Simulation summary

reaction Ir(Me-amd)(CO)2* → Ir(CO)2* + Me-amd* on Ir(111) precovered with 23.0 B per nm², 1.61 nm² cell, Me-amd: N,N'-dimethylacetamidinate / r2SCAN+rVV10//rev-vdW-DF2 (remark: the same calculation in rev-vdW-DF2 missed its lab check on clean surfaces' barriers; the layer has a lower arrangement that the search missed; the barrier may be far too high, as the path may not begin at the reactant's lowest pose; the search may have missed a lower arrangement of the layer; DFT didn't follow the whole path; it binds differently on the clean surface) / transition-state destabilization relative to the clean surface, both energies referenced to the gas (positive = less stable): 1.53 eV
N2H4* → NH2NH* + H* on Ru(10-15) precovered with 2.2 tmm nm⁻², 1.35 nm² cell, tmm: trimethylenemethane / RPBE//rev-vdW-DF2 (remark: the layer has a lower arrangement that the search missed; counts from the reactant's rearranged layer; the search may have missed a lower arrangement of the layer) / transition-state destabilization relative to the clean surface, both energies referenced to the gas (positive = less stable): 0.15 eV
SiH3N(CH3)2* → N(CH3)2* + SiH3* on iPr-amd-precovered (1.3 nm⁻²) Co/Si-terminated CoSi(100), 1.56 nm² cell, iPr-amd: N,N'-diisopropylacetamidinate / optB88-vdW//rev-vdW-DF2 (remark: the same calculation in rev-vdW-DF2 missed its lab check on clean surfaces' barriers; the program warned about an electronic state; only an estimate, as no saddle converged; the clean surface's cell may differ in width) / transition-state destabilization relative to the clean surface, both energies referenced to the gas (positive = less stable): 0.94 eV
the reaction Rh(CH2CHCHCH2)(Cp)* → Rh(CH2CHCHCH)(Cp)* + H* on Rh(111) precovered with 1.9 (Cp) per nm², 1.57 nm² cell / rev-vdW-DF2 (remark: this method missed its lab check on clean surfaces' barriers; it binds differently on the clean surface) / transition-state destabilization relative to the clean surface, both energies referenced to the gas (positive = less stable): 1.17 eV
CH3CH2OH* + Cl* → CH3CH2O* + HCl* on Mo(110) (8.0 Cl/nm² precoverage), surface cell area 1.12 nm² / RPBE//rev-vdW-DF2 (remark: the barrier may be too high, as the path starts above the reactants' lowest state; the layer rearranges into a higher form than its reference, and a lower one may exist; it binds differently on the clean surface) / transition-state destabilization relative to the clean surface, both energies referenced to the gas (positive = less stable): 1.71 eV
reaction Al(CH3)2Cl* → Al(CH3)Cl* + CH3* on Al-terminated θ-CuAl2(001) precovered with 2.2 Me-amd per nm², 1.83 nm² cell, Me-amd: N,N'-dimethylacetamidinate / rev-vdW-DF2 (remark: this method missed its lab check on clean surfaces' barriers; the layer has a lower arrangement that the search missed; the barrier may be too high, as the path starts above the reactants' lowest state; counts from the reactant's rearranged layer; the top may be too high, as its layer is in a higher form than the reactant's; the clean surface's cell may differ in width) / transition-state destabilization relative to the clean surface, both energies referenced to the gas (positive = less stable): 0.49 eV
the reaction Ni(tmeda)Cl2* → Ni(tmeda)Cl* + Cl* on Ni/Si-terminated NiSi(111) precovered with 2.6 H per nm², 1.54 nm² cell, tmeda: tetramethylethylenediamine / r2SCAN+rVV10//rev-vdW-DF2 (remark: the same calculation in rev-vdW-DF2 missed its lab check on clean surfaces' barriers; may be bound too weakly, as this method favours another spin; it binds differently on the clean surface) / transition-state destabilization relative to the clean surface, both energies referenced to the gas (positive = less stable): 0.48 eV
reaction Si2H6(a) + Cl(a) → SiH3SiH2(a) + HCl(a) on Si-terminated (112) tetragonal MoSi2 precovered to 8.1 Cl per nm², surface cell area 1.24 nm² / r2SCAN+rVV10//rev-vdW-DF2 (remark: the same calculation in rev-vdW-DF2 missed its lab check on clean surfaces' barriers; the layer has a lower arrangement that the search missed; the barrier may be too high, as the path starts above the reactants' lowest state; the surface itself rearranges; the layer rearranges into a higher form than its reference, and a lower one may exist; may include a further rebuilding of the surface) / transition-state destabilization relative to the clean surface, both energies referenced to the gas (positive = less stable): 1.89 eV
reaction Al(CH3)2Cl* → Al(CH3)Cl* + CH3* on the Al/Co termination of CoAl(110) precovered by CO at 6.6 per nm², surface cell area 0.91 nm² / rev-vdW-DF2 (remark: this method missed its lab check on clean surfaces' barriers; the saddle has no imaginary mode on a rigid slab; the layer rearranges into a higher form than its reference, and a lower one may exist; it binds differently on the clean surface) / transition-state destabilization relative to the clean surface, both energies referenced to the gas (positive = less stable): 0.58 eV
the reaction IrCl(CO)3* → Ir(CO)3* + Cl* on Si-terminated IrSi(011) (axes b < a < c) precovered with 7.6 I per nm², 1.57 nm² cell / r2SCAN+rVV10//rev-vdW-DF2 (remark: the same calculation in rev-vdW-DF2 missed its lab check on clean surfaces' barriers; the saddle has no imaginary mode on a rigid slab; the layer rearranges into a higher form than its reference, and a lower one may exist; it binds differently on the clean surface) / transition-state destabilization relative to the clean surface, both energies referenced to the gas (positive = less stable): 4.71 eV